Sr2AgPd3Al4 (P-4m2) was studied in LDA (VWN), where its average DOS within approximately ±0.2 eV of the Fermi level equals 0.576 states/eV per atom. Within rMS-RPBEl, FePd5 (P4/mmm) is found to have an average DOS within approximately ±0.2 eV of the Fermi level of 1.095 states/eV per atom, a spin polarization P close to the Fermi level of -34.06 % and a largest single-site spin moment (m_max) of 3.199 μ_B. TaPtS4 (P2/m) (at 0.5 GPa) was studied in HSE03, where its average DOS within approximately ±0.2 eV of the Fermi level equals 0.465 states/eV per atom. Pt5CuP (P4/mmm) (+1.2% uniaxial strain along [100]) was studied in r²SCAN, where its average DOS within approximately ±0.2 eV of the Fermi level equals 0.741 states/eV per atom, its E_strain equals 0.840 meV atom⁻¹ and its uniaxial tensile stress (negative in compression) equals 1.622 GPa. Within HSE06, Al2Co5Ni (I4/mmm, no. 139) is found to have an average DOS within approximately ±0.2 eV of the Fermi level of 0.312 states/eV per atom, a spin polarization P close to the Fermi level of -9.29 % and a largest single-site spin moment (m_max) of 1.746 μ_B. Within LDA, Pd2Se3 (R-3m, no. 166) is found to have an average DOS within approximately ±0.2 eV of the Fermi level of 0.353 states/eV per atom. Within r²SCAN, Fe3Co4Ni3 (P3m1) is found to have an average DOS within approximately ±0.2 eV of the Fermi level of 0.809 states/eV per atom, a spin polarization P close to the Fermi level of -67.43 % and a largest single-site spin moment (m_max) of 2.868 μ_B. TiRu2MoN4 (P-3m1, no. 164) (on the lattice of CrRu2MoN4) was studied in SCAN, where its average DOS within approximately ±0.2 eV of the Fermi level equals 0.737 states/eV per atom. Ti3Nb3Ge4 (Amm2, no. 38) was studied in LAK, where its average DOS within approximately ±0.2 eV of the Fermi level equals 0.344 states/eV per atom. Hf4Co (Ibam, no. 72) was studied in PBEsol, where its average DOS within approximately ±0.2 eV of the Fermi level equals 1.139 states/eV per atom. TaCo4Si5 (P4/mmm, no. 123) (on the lattice of TaCo4Al5) was studied in HSE06, where its average DOS within approximately ±0.2 eV of the Fermi level equals 0.217 states/eV per atom, its spin polarization P close to the Fermi level equals 40.88 % and its largest single-site spin moment (m_max) equals 1.174 μ_B. rutile RuO2 (+1% biaxial strain in the (110) plane) was studied in LDA (VWN), where its average DOS within approximately ±0.2 eV of the Fermi level equals 0.604 states/eV per atom. Within r2SCAN+SOC, WHfTe4 (Cm, no. 8) (on the lattice of WVTe4) is found to have an average DOS within approximately ±0.2 eV of the Fermi level of 0.547 states/eV per atom. Within r²SCAN, Zr5Ru4In (P4/mmm, no. 123) (+1.2% uniaxial strain along [100]) (remark: doubtful) is found to have an average DOS within approximately ±0.2 eV of the Fermi level of 0.312 states/eV per atom. 2H-TaS2 (P63/mmc) was studied in rVV10, where its average DOS within approximately ±0.2 eV of the Fermi level equals 0.825 states/eV per atom and its ΔE relative to P42/mnm equals -129.8 meV atom⁻¹. V2TiSi2C5 (P3m1, no. 156) was studied in HSE06 (remark: doubtful: the average over energy may be far from the value at the Fermi level itself, and can even change the other way), where its average DOS within approximately ±0.2 eV of the Fermi level equals 0.231 states/eV per atom. Within HSE06+D3(BJ), TaSn2S6 (C2/m) is found to have an average DOS within approximately ±0.2 eV of the Fermi level of 0.138 states/eV per atom. Within LDA, Ti6NO (R-3, no. 148) is found to have an average DOS within approximately ±0.2 eV of the Fermi level of 0.655 states/eV per atom. Within PBEsol, Ta3Ni4 (I4/mmm, no. 139) is found to have an average DOS within approximately ±0.2 eV of the Fermi level of 0.514 states/eV per atom. Within r²SCAN, Al2ZrTaN4 (P2/m, no. 10) is found to have an average DOS within approximately ±0.2 eV of the Fermi level of 0.245 states/eV per atom. Pb2FeBiO6 (Fm-3m, no. 225) (on the lattice of Ba2FeBiO6) was studied in AM05, where its average DOS within approximately ±0.2 eV of the Fermi level equals 0.156 states/eV per atom, its spin polarization P close to the Fermi level equals -83.56 % and its largest single-site spin moment (m_max) equals 2.422 μ_B. CrFe2AuN (P4/mmm, no. 123) was studied in PBEsol, where its average DOS within approximately ±0.2 eV of the Fermi level equals 0.994 states/eV per atom, its spin polarization P close to the Fermi level equals -35.80 %, its G_VRH equals 101.9 GPa, its Young's modulus (Voigt–Reuss–Hill average) equals 265.3 GPa, its c11 equals 347.1 GPa and its c12 equals 159.6 GPa. WRu2Pt (Amm2, no. 38) (-3% biaxial strain in the (001) plane) was studied in PBEsol, where its average DOS within approximately ±0.2 eV of the Fermi level equals 0.734 states/eV per atom, its E_strain equals 44.11 meV atom⁻¹ and its avg. in-plane stress (+ = tension) equals -17.31 GPa. Within r2SCAN+rVV10, CrRh5 (P4/mmm, no. 123) (-1.2% uniaxial strain along [100]) is found to have an average DOS within approximately ±0.2 eV of the Fermi level of 1.078 states/eV per atom.